{"formula": "K interstitial in hydrogenated amorphous silicon nitride (a-SiN:H, 20 at.% H)", "case": "Fermi level in the centre of the gap", "xc": "PBEsol on r²SCAN geometries", "remark": "not checked against measurements; the glass is a bond-switching model; the guest binds to a flaw of the glass in some cells", "thermodynamically stable charge state [e]": 1}
{"formula": "otherwise H-saturated Si(111) surface", "case": "band of the antisymmetric P-H stretch of PH2 bonded to Si (one mode per cell) at the reacting site after the step PH3(g) → PH2* + H* (at two neighbouring top atoms (bare Si and bare Si)), cell covering 1.2 square nanometres", "xc": "r²SCAN+rVV10", "remark": "the product may have lower forms", "harmonic wavenumber [cm⁻¹]": 2373, "ν_anh (Morse estimate) [cm⁻¹]": 2282, "harmonic frequency with H replaced by D [cm⁻¹]": 1706}
{"formula": "amorphous InGaZnO4 of low density (5.53 g/cm³)", "case": "In atom (bonded to 6 O; 2.56 Å from the defect) at interstitial H (charge -1; as a hydroxyl; nearest metals In at 2.6 Å, In at 2.7 Å, In at 2.9 Å, Ga at 3.1 Å and In at 3.3 Å)", "xc": "r²SCAN", "remark": "such values missed their lab check, which had only other elements; a learned potential made the glass; metals trap two of the electrons, and in HSE06 such forms are almost never as stable as charge +1", "¹¹⁵In NQCC (C_Q) [MHz]": -158, "η (EFG)": 0.77}
{"formula": "the reaction SiBrN(CH3)2* → SiN(CH3)2* + Br* on Si-terminated hexagonal MoSi2(10-11)", "xc": "harmonic transition-state theory on r²SCAN+rVV10//rev-vdW-DF2", "remark": "the same calculation in rev-vdW-DF2 missed its lab check on barriers", "log10 kf(200 °C) in s⁻¹": 7.0, "log10 kf(300 °C) in s⁻¹": 8.1, "log10 kf(400 °C) in s⁻¹": 8.9}
{"formula": "TiN", "sg": "Fm-3m", "case": "I migration by the interstitial mechanism, at rest I takes a site of N and pushes that atom out, at the highest saddle for diffusion in three dimensions, I next to 3 N and 3 Ti, host N/Ti displaced off the lattice sites", "xc": "r²SCAN", "net Bader charge of iodine [e]": 0.27, "V_Bader(I) [Å³]": 17.0}
{"formula": "α-alane (AlH3)", "xc": "rev-vdW-DF2", "remark": "not checked against measurements", "ΔfH at T = 298 K, harmonic, referenced to Al(s) + H2(g) at p(H2) = 1 bar [eV/atom]": -0.034}
{"formula": "amorphous InGaZnO_x (In/Ga/Zn molar ratio 1/3/6)", "case": "O atom (bonded to 1 Ga and 2 Zn at 1.79 to 1.97 Å) (the lower in coupling of 2 such), non-defective cell, melt-quench realization 2", "xc": "r²SCAN", "remark": "such values missed their lab check; a learned potential made the glass", "¹⁷O C_Q [MHz]": -5.09, "η (EFG)": 0.73}
{"formula": "polar orthorhombic (Pca2_1) ZrO2, Gd on 6.25% of cation sites, Sc on 6.25% of cation sites, compensating O vacancies on 3.12% of O sites", "case": "zero external stress, one special quasi-random Zr28Gd2Sc2O62 cell, domain-wall-free switching with interchange of the spacer and polar layers", "xc": "r²SCAN+rVV10", "remark": "a more distorted form of the stress-free polar phase is lower; 4f levels left out", "saddle-point volume per cation site [Å³]": 34.24, "theoretical band gap Eg (at the transition state) [eV]": 4.2}
{"formula": "β-Si3N4 (0001) surface with NH2 and NH densities of 6.0 and 6.0 nm⁻², respectively", "case": "reaction N-H* + SiH3(NSi2H6) → N-SiH3* + disilazane (first ligand exchange), cell cross-section 1.50 nm² parallel to the surface", "xc": "transition-state theory on r²SCAN+rVV10", "remark": "this method missed its lab check on barriers; a higher saddle may lie on the way; a lower path may exist", "log10(rate/s⁻¹) per free site from the gas at 1 Torr, 100 °C": -7.7, "log10(rate/s⁻¹) per free site from the gas at 1 Torr, 200 °C": -6.2, "log10(rate/s⁻¹) per free site from the gas at 1 Torr, 300 °C": -5.2, "log10(rate/s⁻¹) per free site from the gas at 1 Torr, 400 °C": -4.5, "log10 of the rate constant in s⁻¹ from the adsorbed state at 100 °C": -1.3, "log10 of the rate constant in s⁻¹ from the adsorbed state at 200 °C": 1.4}
{"formula": "W_Ta substitutional defect in amorphous Ta4N5", "case": "site-averaged", "xc": "RPBE on r²SCAN geometries", "remark": "not checked against measurements; a learned potential made the glass; some hops don't start from their lowest state; sites were chosen for an easy hop of the host's atom", "binding energy to a neighboring Ta vacancy (positive = attractive) [eV]": -0.18, "ΔE‡ for the hop into a neighboring Ta vacancy [eV]": 1.13, "ΔQ relative to Ta self-diffusion (ΔEm − Eb, vacancy mechanism, Eb > 0 for attraction) [eV]": 0.36}
{"formula": "GaMe3 adsorbed on GaN(0001), with OH on three in four of the top Ga atoms and H2O on the rest", "case": "coverage 0.95 per nm², intact", "xc": "rev-vdW-DF2//r²SCAN+rVV10", "remark": "not checked against measurements; the slab has an unscreened polarization field; the surface is metastable, as it has a lower form; a bond of the surface opens", "E_ads (negative for stable adsorption) [eV]": -0.66}
{"formula": "BN", "sg": "F-43m", "case": "Sb on B's site, charge +1, 1 unpaired electron, no free-carrier scattering, 1e20 defects/cm³", "xc": "HSE06 (partly with r²SCAN force constants) + T-matrix and Boltzmann transport", "remark": "the same calculation in r2SCAN missed its lab check on dopants that give free carriers; the defect's scattering is probably a little low; leaves out scattering by the defect's spin or reorientation; from a small supercell, whose images affect the defect strongly", "mean phonon-defect scattering rate τ⁻¹ at a frequency of 3 THz [ns⁻¹]": 3.9, "mean phonon-defect scattering rate τ⁻¹ at a frequency of 4 THz [ns⁻¹]": 28, "mean phonon-defect scattering rate τ⁻¹ at a frequency of 6 THz [ns⁻¹]": 820, "mean phonon-defect scattering rate τ⁻¹ at a frequency of 8 THz [ns⁻¹]": 110, "mean phonon-defect scattering rate τ⁻¹ at a frequency of 12 THz [ns⁻¹]": 98, "mean phonon-defect scattering rate τ⁻¹ at a frequency of 16 THz [ns⁻¹]": 140}